First-principles data

AgAlLi₂ [F4̄3m] by GGA-PBEsol => logarithmic mean energy of the phonons that couple 19.6 meV, product of λ and the phonons' mean square energy 263 meV²
NaCdPb [P4/nmm] by GGA-PBEsol => logarithmic mean energy of the phonons that couple 5.3 meV, London penetration depth without defects 52 nm, coherence length without defects 6323 nm, product of λ and the phonons' mean square energy 27 meV²
AlCdZr₃ [Cmmm] by GGA-PBEsol => logarithmic mean energy of the phonons that couple 14.1 meV, London penetration depth without defects 85 nm, coherence length without defects 165 nm, spread of the superconducting gap over the Fermi surface 75 %, product of λ and the phonons' mean square energy 156 meV²
BaCuS₄ [P4/m] by GGA-PBEsol => logarithmic mean energy of the phonons that couple 17.0 meV, product of λ and the phonons' mean square energy 167 meV²
PdPt4PbGe [P4/mmm] by GGA-PBEsol => logarithmic mean energy of the phonons that couple 9.4 meV, product of λ and the phonons' mean square energy 16 meV²
In₂Na [Imma] by GGA-PBEsol => logarithmic mean energy of the phonons that couple 5.0 meV, London penetration depth without defects 63 nm, coherence length without defects 243 nm, spread of the superconducting gap over the Fermi surface 58 %, product of λ and the phonons' mean square energy 53 meV²
BOs [P6̄m2] by GGA-PBEsol => logarithmic mean energy of the phonons that couple 27.9 meV, product of λ and the phonons' mean square energy 510 meV²
CuGa₃La [I4mm] by GGA-PBEsol => logarithmic mean energy of the phonons that couple 12.9 meV, London penetration depth without defects 50 nm, coherence length without defects 6193 nm, product of λ and the phonons' mean square energy 87 meV²